DFT results

crystal, symmetry, case, method, result
Sc2Cr2CSi2, C2/m, "(100) surface, 8.5 Å film", PBEsol+DMFT, largest lasting moment of a d shell in the paramagnet 3.572 μB; largest instantaneous moment of a d shell 3.787 μB
MgHfNiCu, F-43m, -, SevenNet-0 (machine-learned potential), energy of formation -0.3 eV/atom